According to rev-vdW-DF2//r²SCAN+rVV10, the etch step (*O)SiF3 + HF(g) + H2O(g) → *OH + H2O(g) + SiF4(g) (HF breaking the last Si-O back bond, with H2O as the proton's relay; once the site has reacted with 1 HF) on α-quartz SiO2(0001) surface with 9.7 F atoms/nm² (simulation cell of 1.44 nm²) (remark: not checked against measurements) has a pre-reaction coadsorption energy of the two molecules (negative values indicate binding) of -0.72 eV, a relative energy of the separated products (separated reactants = 0) of -0.19 eV, a reaction energy from separated reactants to adsorbed products of -1.18 eV and a total desorption energy of the two gaseous products of 0.99 eV.